Simulation summary

[PW91] NbTi2Si6 (#21), +1.5% uniaxial strain along [010]: density of states within about 0.2 eV of the Fermi level = 0.316 states/eV per atom
[GGA-PBEsol] Fe2CoMn2 (#107): volume = 10.9 Å³ per atom
[PBE+D3(BJ)] ordered MoS0.25Se1.25Te0.5 (#6), -0.75% uniaxial strain along [010]: volume = 20.3 Å³ per atom
[GGA-PBE] WNbO4 (#47) (remark: doubtful: the average over energy may be far from the value at the Fermi level itself, and can even change the other way): density of states within about 0.4 eV of the Fermi level = 0.453 states/eV per atom
[DFT-LDA] SnSi2O6 (#21): lattice constant a = 5.183 Å, lattice constant b = 9.475 Å, lattice constant c = 5.846 Å, density = 3.134 g/cm³, mean distance to the nearest neighbour = 1.644 Å
[rev-vdW-DF2] PbGe3Se4 (Pm), +3% biaxial strain in the (001) plane: calculated band gap = 0.80 eV
[DFT-LDA] O3-NaCoO2: calculated band gap = 0.69 eV
[GGA-PBEsol] ordered Hg0.5Zn0.5S (#156), on the lattice of HgZnSe2 (remark: without LO-TO splitting): highest zone-center phonon frequency = 259 cm⁻¹